formula; symmetry; method; remark; magnetic moment per atom [μ_B/atom]
Re2Os4Ir3Be6; I4/mmm; r²SCAN; -; 0.00
Mo3As2; P4/m; r²SCAN; -; 0.00
BaBeSi; P6_3/mmc; r²SCAN+rVV10; -; 0.00
Cs2PdI4Cl2; I4/mmm; r²SCAN; -; 0.00
Ta4WC4; I4/m; PBE; -; 0.00
SrHgO2; R-3m; r²SCAN+rVV10; -; 0.00
LiUSe2; R-3m; HSE06; -; 0.75
wolframite InTaO4; P2/c; r²SCAN+U; -; 0.00
TbFe2Si2; I4/mmm; PBE; 4f moments left out; 0.00
Na2W2Mo2O13; Fmm2; r²SCAN; -; 0.00
BaCrAs; P4/nmm; r²SCAN+rVV10; -; 0.00
GdBe2B4O8(BO3); Pna2_1; r²SCAN; the magnetic order is undecided; 0.37
LiVOF; P4/mmm; r²SCAN; -; 0.00
CuNiO(PO4); C2/c; r²SCAN; -; 0.00
Hf9Re4Fe; P6_3/mmc; r²SCAN; the magnetic order is undecided; 0.00
Cs2CrS2; Ibam; r²SCAN+rVV10; -; 0.00
BiNi9TeS8; P4/mmm; r²SCAN; the magnetic order is undecided; 0.00
TiCuGe; Pnma; r²SCAN+rVV10; -; 0.00
YCuSe2; Pnma; r²SCAN; -; 0.00
AgAl2Cl8; C2/m; r²SCAN+rVV10; the magnetic order is undecided; 0.00
MgMn4GeAs2; Aem2; r²SCAN; -; 0.00
Li2CoSiO4; Pm; r²SCAN+U; -; 0.00
Li4SrN2; I4_1/amd; r²SCAN; -; 0.00
ordered AgIn0.5Ga0.5S2; I-4; HSE06; -; 0.00